First-principles data

Crystal  Symmetry  Theory  Hyperbolic bandwidth [eV]  Interband ε2 averaged over 800–2500 nm
Ca4Mg3In  R-3m  DFT-r2SCAN  0.00  14
tetragonal Al4CuNi5  No. 123  DFT-r2SCAN  0.00  22
Ba2YO4  I4/mmm  DFT-r2SCAN  0.92  7.2
tetragonal B2CoFeHf  No. 119  DFT-r2SCAN  0.00  38
orthorhombic AuCu2Sn  No. 40  DFT-r2SCAN  0.00  40
Ca3AuIn2  P4/mmm  DFT-r2SCAN  0.00  21
rhombohedral Al3MnY2  No. 166  DFT-r2SCAN  0.00  35
Sc4Mg  I4/m  DFT-r2SCAN  0.00  35
orthorhombic CuYZn  No. 62  DFT-r2SCAN  0.00  46
trigonal Ga4Pd2Pt2Sr3  No. 164  DFT-r2SCAN  0.00  18
tetragonal Au2BaGaSi  No. 129  DFT-r2SCAN  0.00  27
hexagonal AuC2SiV4  No. 187  DFT-r2SCAN  0.00  44
orthorhombic Ca3PbPd3Tl2  No. 38  DFT-r2SCAN  0.00  41
NdAu2In4  Pnma  DFT-r2SCAN  0.00  44
Y2Pd5Au  Pbam  DFT-r2SCAN  0.00  5.2
tetragonal GaGePt2Sr  No. 129  DFT-r2SCAN  0.00  35
tetragonal Cu2PdSi  No. 119  DFT-r2SCAN  0.00  21
trigonal Ga2LiPt2Y  No. 164  DFT-r2SCAN  0.00  29
LaMg4Ru  Pmma  DFT-r2SCAN  0.00  37
orthorhombic AlMg6Zn5  No. 65  DFT-r2SCAN  0.00  56
orthorhombic Au6CaMg2  No. 71  DFT-r2SCAN  0.00  32
Pt2NbAl  P4/mmm  DFT-r2SCAN  0.00  31
LaSc4Al5  P4/mmm  DFT-r2SCAN  0.00  33
tetragonal In3LaSc2  No. 123  DFT-r2SCAN  0.00  43